DFT results

We ran HSE06 on CsCl-type MnPd (under biaxial strain of -1.2% in the (001) plane) (remark: not the ground state) and found that its calculated E$_{gap}$ is 0.00 eV. In experiments on unstrained MnPd (P4/mmm), the band gap is 0 eV (metallic, no gap).

We ran HSE06 on V$_2$Au (C2/m) (biaxially strained by +1% in the (100) plane, cell otherwise fixed) and found that its calculated E$_{gap}$ is 0.00 eV.

We ran MS0 on TaSe2 (P21/c) and found that its calculated E$_{gap}$ is 0.00 eV. As measured, TaSe2 (phase not stated) has a band gap of 0 eV (a metal, no gap).

When TiAg (Imma) is calculated with AM05, the calculated E$_{gap}$ is 0.00 eV.